First-principles data

At the DFT (r2SCAN) level, the oxygen-gallium pair (O$_{C}$–Ga$_{Si}$) in 4H-silicon carbide (4H polytype, charge -1, on the C site with 4 Si at 1.89 Å and the Si site with 4 C at 1.89 to 1.90 Å, atom: Ga with 3 C at 1.98 to 2.08 Å and 1 O at 2.25 Å, part of the defect) shows a Bader charge of Ga (ground state) of 1.17 e. At the DFT (r2SCAN) level, the scandium-indium pair (Sc$_{Ga}$–In$_{Ga}$) in gallium nitride (charge 0) shows a Bader charge of Ga (mean over 2 atoms 4.2 Å from the defect's centre) of 1.61 e, a Bader charge of N (one atom 4.5 Å from the defect's centre) of -1.63 e, a Bader charge of Ga (mean over 2 atoms 4.6 Å from the defect's centre) of 1.61 e and a Bader charge of Ga (one atom 4.7 Å from the defect's centre) of 1.62 e. According to DFT (r2SCAN), the gallium-calcium pair (Ga$_{i}$–Ca$_{Ga}$) in beta-gallium oxide in C2/m (charge 0, on the Ga site with 6 O at 1.94 to 2.07 Å, atom: Ga with 4 O at 1.94 to 2.04 Å and 1 Ga at 2.25 Å, part of the defect) has a Bader charge of Ga (ground state) of 1.40 e. At the DFT (r2SCAN) level, an Ga atom occupying an Mo site in amorphous MoN (mean over sites) (remark: a learned potential made the glass) shows a Bader charge of Ga of 1.07 e, a Bader volume of Ga of 10.6 Å³, a magnetic moment of Ga of 0 μB and a distance from Ga to its nearest atom of 1.96 Å. According to DFT (r2SCAN), substitutional gallium on the nitrogen site (Ga$_{N}$) in tungsten mononitride in Pm$\bar{3}$m has a Bader charge of Ga of 0.98 e, a magnetic moment of Ga of 0 μB, a relaxation volume of 7.9 Å³ and a shortest Ga-N distance of 2.07 Å. At the DFT (r2SCAN) level, vacancy-mediated migration of gallium in vanadium nitride in P$\bar{6}$m2 (on N's site, paired with a vacancy of N) (remark: a structure wasn't relaxed in its final electronic state) shows a Bader charge of Ga (in the lowest state) of -0.60 e, a magnetic moment of Ga (in the lowest state) of 0 μB, a relaxation volume (in the lowest state) of 13.5 Å³, a shortest Ga-V distance (in the lowest state) of 2.21 Å and a shortest Ga-N distance (in the lowest state) of 2.76 Å. According to DFT (r2SCAN), Ga migration by the interstitial mechanism in TiTaN2 in I41/amd (an ordered alloy) has a Bader charge of Ga (in the lowest state) of -0.57 e, a magnetic moment of Ga (in the lowest state) of 0 μB, a relaxation volume (in the lowest state) of 24.9 Å³ and a shortest Ga-N distance (in the lowest state) of 1.81 Å. According to DFT (r2SCAN), Ga on Zr's site next to Ti on Zr's site in monoclinic ZrO2 in P21/c (charge -1, atom: Ga with 6 O at 1.93 to 2.47 Å, part of the defect) has a Bader charge of Ga (ground state) of 1.98 e.